Formula & Space group & Case & Method & Remark & Shortest Ar-Ir distance [Å] & Shortest Ar-Al distance [Å] & Distance of Ar from the nearest ideal Al site (a vacated one) [Å] \\
\hline
cubic IrAl & Pm$\bar{3}$m & bound Ar–vacancy pair, with the vacancy on the Al site,, Ar coordination: 8 Ir + 6 Al & r²SCAN & the real crystal is probably full of vacancies, unlike this ideal one & 2.74 & 2.99 & 0.00 \\